Calculated properties

The recoil ejection of Al from the surface of O-modified Al(111) (7.3 O nm⁻² added to the bare surface) (Al kicked along the outward surface normal with 7.078 eV, bonded by 8 Al-Al and 2 Al-O bonds, 0.70 Å beneath the topmost atom, 0.83 nm² supercell, T = 0 K, single trajectory) was studied in r²SCAN molecular dynamics, where its height of the Al atom above its initial position at 64.46 fs equals 3.55 Å, its height of the Al atom above its initial position at 81.3 fs equals 4.07 Å, its height of the Al atom above its initial position at 102.3 fs equals 4.56 Å and its height of the Al atom above its initial position at 126.3 fs equals 5.04 Å.